DFT results

crystal  symmetry  theory  remark  bulk elastic modulus [GPa]
BaCaSbF  P4/nmm  SevenNet-l3i5+D3(BJ) (machine-learned potential)  doubtful: it relaxed to a cell whose proportions differ from the given one's by over 8%  36
nickel zinc telluride NiZnTe  #129  HSE06  -  89
In4BiSb2Se  #121  PBEsol  -  38
MgCu5 intermetallic  #189  SevenNet-l3i5 (machine-learned potential)  -  112
Zn3SeTe2  #25  PET-MAD-S 1.6 (machine-learned potential)  -  50
ordered CdSe0.2Te0.8  #166  PBEsol  -  59
Nb2CrFe intermetallic  #225  HSE06  -  230
scandium zirconium nitride ScZr2N3  #164  PET-OMat-S (machine-learned potential)  -  221